First-principles data

Ni₂Co₄ScLaC₂ (I4/mmm)
functional: MS-PBEl
remark: doubtful: the cell and its end members may not have kept one structure
excess enthalpy over a mechanical mixture of P4/mmm ScCo₂NiC and P4/mmm LaCo₂NiC: 22.50 meV atom⁻¹